DFT results

Crystal; Space group; System; Functional; Result
La2ScAlO6; P4/mmm; -; DFT (PBE); calculated smallest direct gap 3.006 eV
ZrSiC2; P3m1; P3m1 order with 38% unlike pairs; DFT (PBEsol); formation energy -0.01 eV per atom